Simulation summary

When Fe₂IrPt₈ (C2/m, no. 12) is calculated with r2SCAN meta-GGA, the PDOS(EF) of iron 3d orbitals per eV per atom of Fe is 0.59, the PDOS(EF) of iridium 5d orbitals per eV per atom of Ir is 1.65 and the PDOS(EF) of platinum 5d orbitals per eV per atom of Pt is 0.78. We ran r2SCAN meta-GGA on Y₅MgAl₃ (P6₃/mcm, no. 193) and found that its main component Vzz of the EFG tensor at Mg is -0.61 ×10²¹ V/m², its EFG asymmetry (Mg) is 0.00, its Mg quadrupolar coupling magnitude is 2.94 MHz, its position of the highest-frequency peak in the magnesium NQR spectrum is 0.881 MHz, its main component Vzz of the EFG tensor at Al is -1.21 ×10²¹ V/m² and its EFG asymmetry (Al) is 0.37. We ran r2SCAN meta-GGA on Sc₃InB₄ (Pmmm, no. 47) and found that its compression modulus is 132 GPa. When TmMnGe (Pnma, no. 62) is calculated with r2SCAN meta-GGA, the Ge quadrupolar coupling magnitude is 23.8 MHz and the position of the highest-frequency peak in the germanium NQR spectrum is 3.95 MHz. When Ba₈Au₃N (C222, no. 21) is calculated with r2SCAN meta-GGA, the C11 is 22.9 GPa, the C12 is 10.1 GPa, the C13 is 11.8 GPa, the C22 is 18.5 GPa, the C23 is 8.1 GPa and the C33 is 32.6 GPa. When MoAlSi (Fdd2, no. 43) is calculated with r2SCAN meta-GGA, the atomic volume is 14.2 A^3/atom. We ran r2SCAN meta-GGA on Ca₂HfO₄ (Pbca, no. 61) and found that its shear modulus is 67.3 GPa, its Young's modulus is 173 GPa, its Poisson's ratio σ is 0.29, its crystal density is 5.57 g cm⁻³, its modulus of hydrostatic compression is 136 GPa and its elastic anisotropy (universal index) is 0.12. When SrGaAs (Pnma, no. 62) is calculated with r2SCAN+rVV10, the real part of the dielectric function at 633 nm is 15 and the ε2 at 633 nm is 13.